* 2H-AlN, pair made of a Sc-for-Al substitution and a N-site vacancy (Sc_Al–V_N), charge -1, spin 1, about Cs symmetry, nucleus: Al with 4 N at 1.86 to 1.90 Å, 5.3 Å from the atom with the most spin, mean of 2 alike: PBEsol on HSE06 geometries (remark: the isotropic part lacks core polarization) a_iso(²⁷Al) 14.7 MHz, ²⁷Al dipolar hyperfine coupling b (A∥ = a_iso + 2b) 0.91 MHz
* α-Al2O3, Co-for-Al substitution (Co_Al), charge +1, spin 1/2, about C3 symmetry, nucleus: Al with 6 O at 1.83 to 2.01 Å, 2.64 Å from the atom with the most spin: r²SCAN on HSE06 geometries (remark: the isotropic part lacks core polarization) a_iso(²⁷Al) 7.12 MHz, ²⁷Al dipolar hyperfine coupling b (A∥ = a_iso + 2b) 1.46 MHz